compound  symmetry  case  functional  result
Bi2 O2 Se1  I4/mmm, #139  Ru incorporated on the Bi sublattice  the study of a defect in HSE06 (with r2SCAN's lattice and size correction)  HSE06 donor ionization energy 0.59 eV; HSE06 acceptor ionisation energy of the defect, measured from the top of the valence band 1.03 eV; HSE06 ionization energy of the deepest defect level, measured from the nearer band edge 0.49 eV
Ni1 Rh5 Ta2  Pbam, #55  -  r2SCAN  intrinsic resistivity at 300 K 19.5 micro-ohm cm